First-principles data

r2SCAN ΔSCF on HSE06 geometries predicts that an O atom (bonded to 1 H at 0.96 Å and 1 Ge at 1.73 Å with an angle of 117°; bonded to the added H; 2.0 Å into the amorphous GeO2 from the interface) at interstitial H (charge -1; 2.6 Å into the amorphous GeO2 from the interface) in a stack of GeO2 on Ge(001) (remark: atoms' shifts narrowly missed their lab check; one small model of the interface; atoms move off their sites; the H stays a proton, with its electrons on the stack's own atoms) has an O 1s BE shift (reference: mean peak position inside the amorphous GeO2, defect absent) of 0.30 eV.

HSE06 ΔSCF on r2SCAN+rVV10 geometries gives an O atom (in C12H28HfO4; bonded to C and Hf, and to Si of the surface) of reacted Hf(OiPr)4 (split into C9H21HfO3 (on O) and C3H7O (on Si)) on SiO2 (amorphous, Si-CH3 coverage 4.1 nm⁻²) (adsorbed at a surface density of 0.34 × 10¹⁴ per cm²) (remark: not checked against measurements; one small patch, and a learned potential made the glass; other products may be lower) a core-level O 1s binding-energy shift (relative to O bonded to C and Hf in gaseous Hf(OiPr)4) of 1.22 eV.

LAK ΔSCF on r2SCAN geometries gives an O atom (neighbours Ga at 1.89 Å (which has 6 O), In at 2.06 Å (5 O), In at 2.11 Å (5 O)) in amorphous oxide of In and Ga in the atomic ratio 1:2 (sample 3, generated by quenching, no defect introduced) (remark: not checked against measurements; a learned potential made the glass) an O 1s core-level binding energy shift relative to the O average in the defect-free film of -0.45 eV.

HSE06 ΔSCF predicts that an O atom (bonded to 3 Zr at 2.04 to 2.48 Å and 1 Hf at 2.07 Å; 0.2 Å from the defect's centre; 2.7 Å into the amorphous Hf0.5Zr0.5O2 from the SiO2/Hf0.5Zr0.5O2 interface nearest the channel's lower face) at an O vacancy (charge +2; 2.8 Å into the amorphous Hf0.5Zr0.5O2 from the SiO2/Hf0.5Zr0.5O2 interface nearest the channel's lower face) in a stack of Hf0.5Zr0.5O2/SiO2 gate stack on Si(001) (remark: atoms' shifts narrowly missed their lab check; one small model of the interface; atoms move off their sites; the defect has rebonded away from its first site; a final state kept from drawing electrons into an empty level) has a ΔEB(O 1s) relative to the same atom in the defect-free system of 1.25 eV.

HSE06 ΔSCF on r2SCAN+rVV10 geometries gives an O atom (in C2H3O2; bonded to C; accepting an H bond from O) of reacted acetic acid (split into C2H3O2 (on Al) and H (on O)) on bare amorphous Al2O3 (coverage 0.90 per nm²) (remark: not checked against measurements; one small patch, and a learned potential made the glass; other products may be lower) an O 1s binding energy shift relative to O bonded to C in gas-phase AcOH of -0.62 eV.

PBEsol ΔSCF on r2SCAN+rVV10 geometries gives an O atom (in ClMoO2; bonded to Mo, and to W of the surface; one of 2 alike) of the adsorbed product of the step MoO2Cl2 → MoO2Cl* + Cl* on W(110) with one threefold-site O atom per two top-layer W atoms (2×1 periodicity) (adsorbed at a surface density of 0.88 × 10¹⁴ per cm²) (remark: not checked against measurements; the product may have lower forms) a BE(O 1s) + Φ(adsorbate-free surface) − BE(O 1s, O bonded to Mo in MoO2Cl2 gas) of -3.04 eV.

PBEsol ΔSCF on HSE06 geometries gives an O atom (bonded to 3 Hf at 2.01 to 2.04 Å; 2.2 Å from the defect's centre; 1.3 Å into the amorphous HfO2 from the SiO2/HfO2 interface nearest the channel's upper face) at an O vacancy (charge 0; 0.6 Å into the amorphous SiO2 from the SiO2/HfO2 interface nearest the channel's upper face) in a stack of HfO2/SiO2 gate stack on Si(110) (remark: atoms' shifts narrowly missed their lab check; one small model of the interface) a ΔEB(O 1s) relative to the same atom in the defect-free system of 0.23 eV, an O 1s chemical shift due to initial-state effects, relative to the same atom in the defect-free system of 0.30 eV and a final-state term of ΔEB(O 1s) relative to the same atom in the defect-free model of -0.07 eV.

HSE06 ΔSCF predicts that an O atom (bonded to 4 Ga at 1.91 to 2.08 Å; 0.2 Å from the defect's centre; 1.4 Å into the GaN from the interface at the Ga face (0001) of GaN) at an N vacancy (charge +3; 1.3 Å into the GaN from the interface at the Ga face (0001) of GaN) in a stack of SiO2 on polar-face GaN (remark: atoms' shifts narrowly missed their lab check; one small model of the interface; includes a wider rearrangement of the stack; atoms move off their sites; includes this model's interface dipole; not converged with the cell's size) has an O 1s BE shift (reference: mean peak position inside the amorphous SiO2, defect absent) of 1.41 eV.

HSE06 ΔSCF on r2SCAN geometries gives an O atom (neighbours Ga at 1.83 Å (which has 4 O), Ga at 1.86 Å (4 O), Ga at 1.96 Å (6 O); 3.93 Å from the defect) at an O vacancy with one H 2.4 Å away (charge -1; as H on metal; the missing O was bonded to 4 Ga; the metals nearest to the vacant site are Ga at 1.2 Å, Ga at 1.5 Å, Ga at 3.2 Å, Ga at 3.4 Å and Ga at 3.4 Å) in amorphous Ga2O3 (remark: not checked against measurements; a learned potential made the glass; metals trap two of the electrons; without the cell's charged background, about 0.2 eV higher per unit of positive charge) an O 1s core-level binding energy shift relative to the O average in the defect-free film of -0.57 eV.

HSE06 ΔSCF on r2SCAN geometries gives an O atom (neighbours Zn at 1.90 Å (which has 5 O), Zn at 1.99 Å (5 O), In at 2.12 Å (6 O), In at 2.27 Å (5 O)) in amorphous oxide of In and Zn in the atomic ratio 1:2 (sample 7, generated by quenching, no defect introduced) (remark: not checked against measurements; a learned potential made the glass) an O 1s core-level binding energy shift relative to the O average in the defect-free film of 0.01 eV.

HSE06 ΔSCF on r2SCAN geometries predicts that an O atom (neighbours Ga at 1.89 Å (which has 4 O), In at 2.09 Å (5 O), In at 2.22 Å (5 O), In at 2.30 Å (5 O); 2.52 Å from the defect) at an O vacancy holding one H (charge -1; as H on metal; the missing O was bonded to 1 In and 2 Ga; nearest metals Ga at 1.6 Å, Ga at 1.6 Å, In at 2.3 Å, In at 3.4 Å and Ga at 3.6 Å) in amorphous In-Ga oxide (In:Ga = 1:1) (remark: not checked against measurements; a learned potential made the glass; metals trap two of the electrons, and in HSE06 such forms are almost never as stable as charge +1; without the cell's charged background, about 0.2 eV higher per unit of positive charge) has an O 1s core-level binding energy shift relative to the O average in the defect-free film of 0.20 eV.

PBEsol ΔSCF on r2SCAN+rVV10 geometries gives an O atom (in C5H7O2; bonded to C, and to Si of the surface; one of 2 alike) of reacted acetylacetone (enol) (split into C5H7O2 (on C and Si) and H (on C)) on bare 4H-polytype SiC(11-20) (adsorbed at a surface density of 0.93 × 10¹⁴ per cm²) (remark: not checked against measurements; other products may be lower) a shift in oxygen 1s binding energy from that of oxygen bonded to carbon in acetylacetone vapor of -0.45 eV.

r2SCAN ΔSCF predicts that a niobium–hydrogen defect pair (Nb_{Hf}–H_{i}) in monoclinic HfO2 (charge 0, atom: O with 1 Nb at 1.96 Å and 2 Hf at 2.09 to 2.18 Å, 2.0 Å from the defect) (remark: such values missed their lab check) has an O 1s BE shift referenced to the same crystallographic site in the pristine host of 0.28 eV, an O 1s binding energy minus its site-averaged value in the defect-free lattice of 0.03 eV, an initial-state contribution to the O 1s core-level shift relative to the same site in the perfect crystal of 0.51 eV and a ΔEB(O 1s) due to final-state effects (vs. the same site in the pristine host) of -0.23 eV.

r2SCAN ΔSCF predicts that an O atom (neighbours Zn at 1.92 Å (which has 3 O), Zn at 1.94 Å (4 O), Zn at 2.00 Å (4 O), In at 2.10 Å (5 O); 3.43 Å from the defect) at interstitial H (charge -1; as H on metal; nearest metals Zn at 1.6 Å, Zn at 1.9 Å, In at 2.0 Å, Zn at 2.2 Å and In at 3.4 Å) in a-In–Ga–Zn–O with cation ratio In:Ga:Zn = 5:1:6 (remark: not checked against measurements; a learned potential made the glass; usually not the lowest form at this charge; without the cell's charged background, about 0.2 eV higher per unit of positive charge) has an O 1s core-level binding energy shift relative to the O average in the defect-free film of 0.83 eV.

LAK ΔSCF on r2SCAN geometries predicts that an O atom (of a hydroxyl; neighbours Ga at 1.88 Å (which has 4 O), Ga at 1.92 Å (5 O); H at 0.981 Å; 0.98 Å from the defect) at interstitial H (charge +1; as a hydroxyl; nearest metals Ga at 2.4 Å, Ga at 2.6 Å, Ga at 2.8 Å, In at 3.1 Å and Zn at 3.1 Å) in a-In–Ga–Zn–O with cation ratio In:Ga:Zn = 2:1:1 (remark: a learned potential made the glass; without the cell's charged background, about 0.2 eV higher per unit of positive charge) has an O 1s core-level binding energy shift relative to the O average in the defect-free film of 2.31 eV.

HSE06 ΔSCF on r2SCAN geometries gives an O atom (of a hydroxyl; neighbours Ga at 1.92 Å (which has 5 O), Ga at 1.92 Å (5 O); H at 0.973 Å; 0.97 Å from the defect) at an O vacancy holding two H (charge +2; as one H on metal and a hydroxyl; the missing O was bonded to 2 Ga and 1 Zn; nearest metals Ga at 1.8 Å, Ga at 1.9 Å, Zn at 2.6 Å, Ga at 2.9 Å and Ga at 3.7 Å) in a-In–Ga–Zn–O with cation ratio In:Ga:Zn = 1:4:1 (remark: a learned potential made the glass; without the cell's charged background, about 0.2 eV higher per unit of positive charge) an O 1s core-level binding energy shift relative to the O average in the defect-free film of 1.75 eV.

r2SCAN ΔSCF on HSE06 geometries gives an O atom (bonded to 2 Si at 1.64 Å with an angle of 122°; 6.2 Å from the defect's centre; 3.8 Å into the amorphous SiO2 from the interface) at interstitial H (charge +1; 0.1 Å into the amorphous SiO2 from the interface) in a stack of nitrided SiO2 on 4H-SiC(11-20) (remark: atoms' shifts narrowly missed their lab check; one small model of the interface) an O 1s BE shift (reference: mean peak position inside the amorphous SiO2, defect absent) of 0.46 eV.

r2SCAN ΔSCF on HSE06 geometries predicts that an O atom (bonded to 3 Al at 1.81 to 1.83 Å; 2.4 Å from the defect's centre; 3.9 Å into the amorphous Al2O3 from the other interface) at an O vacancy (charge 0; 5.2 Å into the amorphous Al2O3 from the interface) in a stack of amorphous ZrO2 on amorphous Al2O3 (remark: atoms' shifts narrowly missed their lab check; one small model of the interface; includes this model's interface dipole) has an O 1s BE shift (reference: mean peak position inside the amorphous ZrO2, defect absent) of 1.02 eV.

HSE06 ΔSCF on r2SCAN+rVV10 geometries gives a surface O atom (bonded to 3 La, and to C of the adsorbate; 0.3 Å below the adsorbate-free surface's top heavy atom) beside intact adsorbed acetylacetone (enol) on hydroxylated h-La2O3(0001) with 10.0 OH nm⁻² (adsorbed at a surface density of 0.83 × 10¹⁴ per cm²) (remark: its lab check passed, but had no case like this; one of several forms of this termination; the surface is metastable, as it has a lower form; the substrate's O line converged slowly; at best metastable, as a reacted form is lower; a bond of the surface opens; a little less sure, as it converged slowly) a ΔBE(O 1s) vs. the substrate peak of 1.91 eV.

HSE06 ΔSCF on r2SCAN geometries predicts that an O atom (neighbours In at 2.12 Å (which has 5 O), In at 2.14 Å (6 O), In at 2.22 Å (5 O), In at 2.28 Å (6 O)) in amorphous In2O3 (sample 7, generated by quenching, no defect introduced) (remark: not checked against measurements; a learned potential made the glass) has an O 1s core-level binding energy shift relative to the O average in the defect-free film of 0.52 eV.

r2SCAN ΔSCF on r2SCAN+rVV10 geometries gives an O atom (in C12H9Co2O6; bonded to C, and to Ru of the surface; O-C 1.28 Å, O-surface Ru 2.11 Å) of reacted dicobalt hexacarbonyl tert-butylacetylene (split into C12H9Co2O6 (on O and Ru) and H (on Ru)) on (2×2)-O_hcp/Ru(0001) at θ_O = 0.25 (adsorbed at a surface density of 0.57 × 10¹⁴ per cm²) (remark: not checked against measurements; other products may be lower) a ΔEB(O 1s) + Φ(adsorbate-free surface), relative to gaseous Co2(CO)6(HC≡CtBu), O bonded to C of -3.78 eV, an initial-state part of the O 1s shift (relative to O bonded to C in gaseous CCTBA, after adding the adsorbate-free surface's work function) of -1.28 eV and a final-state (screening) part of the O 1s shift (relative to O bonded to C in gaseous CCTBA, after adding the adsorbate-free surface's work function) of -2.50 eV.

HSE06 ΔSCF on r2SCAN geometries gives an O atom (neighbours Ga at 1.85 Å (which has 5 O), Ga at 1.88 Å (5 O), Ga at 1.94 Å (4 O); 2.62 Å from the defect) at an O vacancy (charge 0; the missing O was bonded to 3 Ga; nearest metals Ga at 1.5 Å, Ga at 1.6 Å, Ga at 2.1 Å, Ga at 3.3 Å and Ga at 3.4 Å) in amorphous oxide of In and Ga in the atomic ratio 1:5 (remark: not checked against measurements; a learned potential made the glass) an O 1s core-level binding energy shift relative to the O average in the defect-free film of 0.36 eV.

HSE06 ΔSCF on r2SCAN geometries gives an O atom (neighbours In at 2.10 Å (which has 5 O), In at 2.13 Å (4 O), In at 2.19 Å (6 O), In at 2.27 Å (7 O); 2.68 Å from the defect) at an O vacancy holding one H (charge +1; as H on metal; the missing O was bonded to 4 In; nearest metals In at 1.9 Å, In at 2.3 Å, In at 2.6 Å, In at 2.8 Å and In at 3.3 Å) in amorphous In-Ga oxide (In:Ga = 3:1) (remark: not checked against measurements; a learned potential made the glass; without the cell's charged background, about 0.2 eV higher per unit of positive charge) an O 1s core-level binding energy shift relative to the O average in the defect-free film of 0.54 eV.

LAK ΔSCF on r2SCAN geometries gives an O atom (neighbours Ga at 1.83 Å (which has 4 O), Zn at 1.90 Å (4 O), Zn at 2.09 Å (3 O); 2.58 Å from the defect) at an O vacancy with one H 2.1 Å away (charge -1; as H on metal; the missing O was bonded to 1 Ga and 2 Zn; the metals nearest to the vacant site are Ga at 1.4 Å, Zn at 1.7 Å, Zn at 1.7 Å, Zn at 2.9 Å and Ga at 3.2 Å) in amorphous oxide of Ga and Zn in the atomic ratio 1:5 (remark: not checked against measurements; a learned potential made the glass; metals trap two of the electrons, and in HSE06 such forms are almost never as stable as charge +1; without the cell's charged background, about 0.2 eV higher per unit of positive charge) an O 1s core-level binding energy shift relative to the O average in the defect-free film of -0.58 eV.

RPBE ΔSCF on r2SCAN+rVV10 geometries predicts that an O atom (bonded to C and Si, and to Ta of the surface) of intact adsorbed SiMe3(OMe) on bare, distorted (100) surface of cubic TaN (adsorbed at a surface density of 0.65 × 10¹⁴ per cm²) (remark: not checked against measurements; the thin slab distorts; the surface is metastable, as it has a lower form; the slab is probably too thin, so it may be 0.4 eV off; at best metastable, as a reacted form is lower; the hole is probably overscreened in this small cell) has a core-level O 1s binding-energy shift (relative to O bonded to C and Si in gaseous SiMe3(OMe), after adding the adsorbate-free surface's work function) of -0.30 eV.

HSE06 ΔSCF on r2SCAN geometries predicts that a lanthanum–yttrium defect pair (La_{Hf}–Y_{Hf}) in ordered Hf0.5Zr0.5O2 (space group Pc, #7) (polar orthorhombic phase, Hf and Zr in alternate (001) planes, charge 0, atom: O with 1 O at 1.49 Å, 1 Zr at 2.15 Å, 1 Y at 2.25 Å and 1 La at 2.49 Å, 2.3 Å from the defect) (remark: such values missed their lab check) has an O 1s BE shift referenced to the same crystallographic site in the pristine host of 3.27 eV and an O 1s binding energy minus its site-averaged value in the defect-free lattice of 3.03 eV.

LAK ΔSCF on r2SCAN geometries predicts that an O atom (neighbours Ga at 1.96 Å (which has 4 O), Zn at 1.97 Å (4 O), Zn at 2.14 Å (4 O), Zn at 2.14 Å (4 O); 1.78 Å from the defect) at an O vacancy (charge +2; the missing O was bonded to 1 Ga and 3 Zn; nearest metals Ga at 1.8 Å, Zn at 2.0 Å, Zn at 2.3 Å, Zn at 2.5 Å and Ga at 2.9 Å) in a-In–Ga–Zn–O with cation ratio In:Ga:Zn = 1:1:4 (remark: not checked against measurements; a learned potential made the glass; without the cell's charged background, about 0.2 eV higher per unit of positive charge) has an O 1s core-level binding energy shift relative to the O average in the defect-free film of 0.65 eV.

HSE06 ΔSCF on r2SCAN geometries predicts that an O atom (neighbours Zn at 1.92 Å (which has 4 O), Zn at 1.93 Å (4 O), In at 2.06 Å (5 O), Zn at 2.32 Å (4 O); 3.52 Å from the defect) at an O vacancy (charge +2; the missing O was bonded to 2 In and 1 Zn; nearest metals In at 2.4 Å, In at 2.4 Å, Zn at 2.7 Å, Zn at 3.0 Å and Zn at 3.4 Å) in amorphous oxide of In and Zn in the atomic ratio 1:3 (remark: not checked against measurements; a learned potential made the glass; without the cell's charged background, about 0.2 eV higher per unit of positive charge) has an O 1s core-level binding energy shift relative to the O average in the defect-free film of 0.03 eV.

PBEsol ΔSCF on r2SCAN+rVV10 geometries gives an O atom (in Cl3MoO; bonded to Mo) of the adsorbed product of the step MoOCl4 → MoOCl3* + Cl* on clean (111) surface of platinum (adsorbed at a surface density of 0.94 × 10¹⁴ per cm²) (remark: not checked against measurements; the program warned about the relaxation's electronic state; the product may have lower forms) a BE(O 1s) + Φ(adsorbate-free surface) − BE(O 1s, O bonded to Mo in MoOCl4 gas) of -2.95 eV.

HSE06 ΔSCF on r2SCAN geometries predicts that the O atom (of those within 4 Å) whose 1s level changes most at an O vacancy holding one H (charge -1; with two electrons trapped on metals) in a-In–Ga–Zn–O with cation ratio In:Ga:Zn = 1:1:2 (remark: not checked against measurements; a learned potential made the glass; without the cell's charged background, about 0.2 eV higher per unit of positive charge; most sites may ionize in a larger cell; some sites include a lasting rearrangement of the glass; most sites are probably less stable than at charge +1) has an O 1s BE shift vs. the defect-free film's O mean (average of 29 sites) of -0.33 eV, a shift in O 1s core-electron binding energy (ΔCEBE) from the O average of the film without defects, minimum of 29 sites of -1.46 eV, a ΔBE(O 1s) relative to the O mean in the defect-free film (max of 29 sites) of 0.93 eV, an average O 1s binding energy of the 3 sites bonded to 1 Ga and 2 Zn minus the average for O in the defect-free film of 0.13 eV, an average O 1s binding energy of the 3 sites bonded to 1 Ga and 3 Zn minus the average for O in the defect-free film of 0.51 eV and an average O 1s binding energy shift of the 3 O atoms coordinated by 1 In, 1 Ga and 2 Zn, with respect to the O average in the defect-free film of 0.15 eV.

PBEsol ΔSCF on r2SCAN+rVV10 geometries gives an O atom (in C4H10AlO; bonded to C and Al, and to Zn of the surface) of the adsorbed product of the step O-H* + AlMe2(OiPr) → O-AlMe(OiPr)* + CH4 on hydroxylated wz-ZnO(0001) (5.6 μ-OH nm⁻²) (adsorbed at a surface density of 0.92 × 10¹⁴ per cm²) (remark: not checked against measurements; the slab has an unscreened polarization field; the product may have lower forms) a BE(O 1s) − BE(O 1s of O bonded to C and Al in AlMe2(OiPr) gas) of -2.05 eV.

LAK ΔSCF on r2SCAN geometries predicts that an O atom (neighbours Ga at 1.89 Å (which has 3 O), Ga at 1.89 Å (5 O), Zn at 1.96 Å (4 O); 3.18 Å from the defect) at an O vacancy (charge 0; the missing O was bonded to 2 Ga and 1 Zn; nearest metals Zn at 1.5 Å, Ga at 1.9 Å, Ga at 2.4 Å, Ga at 2.9 Å and Zn at 3.2 Å) in amorphous Ga-Zn oxide (Ga:Zn = 1:2) (remark: not checked against measurements; a learned potential made the glass; includes a lasting rearrangement of the glass) has an O 1s core-level binding energy shift relative to the O average in the defect-free film of -0.67 eV.